DFT results

AgTmPo₂ [P3̄m1], carriers: holes by PBEsol, with HSE06's band energies -> hole mobility along the highest-mobility axis (full matrix elements) 250 cm²/Vs, basal-plane hole mobility (tetragonal, trigonal or hexagonal crystal) 250 cm²/Vs, c-axis hole mobility (tetragonal, trigonal or hexagonal crystal) 110 cm²/Vs, weighted hole mobility μ(m*_DOS/me)^(3/2) 89 cm²/Vs, hole momentum relaxation time 31 fs, p-type Seebeck coefficient magnitude predicted by that model for 10¹⁸ carriers/cm³ 420 μV K⁻¹
PdNd₂BaO₅ [P4/mbm] by Boltzmann equation in r2SCAN -> Wigner coherence term as a fraction of the total lattice thermal conductivity at room temperature (r2SCAN, Boltzmann transport) 13.57 %, κL anisotropy (max/min) at room temperature from the r²SCAN phonon BTE 1.08, κ_lat along the lowest-conductivity axis (T = 300 K, r²SCAN) 3.00 W/mK, average frequency-normalised phonon linewidth at room temperature (Boltzmann transport, r2SCAN) 2.77 %, isotropic average of the lattice thermal conductivity tensor at room temperature (Boltzmann transport, r2SCAN meta-GGA) 3.05 W/mK
Ac₃Sb₂S₂ [I2₁3] by r2SCAN meta-GGA -> rms Fermi velocity 3.49 10⁵ m/s, ħω_p,a 2.18 eV, plasma frequency ωp along b 2.18 eV, plasma energy along the c direction 2.18 eV
SiC₃ [F4̄3m] by QSGW -> smallest direct gap from quasiparticle self-consistent GW 3.12 eV